Computed values

Crystal & Space group & System & Theory & Remark & Zn-Al bond length (4 nearest Al atoms) [Å] & Zn–Al bond-stretching force constant (4 nearest Al neighbours) [eV/Å²] & Zn-Sb bond length (6 nearest Sb atoms) [Å] & Zn–Sb bond-stretching force constant (6 nearest Sb neighbours) [eV/Å²] \\
\hline
AlSb & F-43m, cubic & Zn(i), neutral charge state & PBEsol & its small supercell probably lowers the symmetry & 2.70 & 1.8 & 3.13 & 0.9 \\